DFT results

Q: What does G0W0 with the Bethe-Salpeter equation (from r²SCAN) give for tetragonal zinc cyanamide (ZnCN2) (I-42d)?
A: The energy of the lowest direct exciton by G0W0 and the Bethe-Salpeter equation is 5.28 eV and the computed binding energy of the exciton that the optical gap counts is 0.78 eV.